DFT results

Within HSE06, tetragonal ZrZnAl2 intermetallic in P4/mmm (under an applied pressure of 1.5 GPa) is found to have a lowest Γ-point phonon frequency excluding acoustic modes (imaginary reported as negative) of 144.8 cm⁻¹.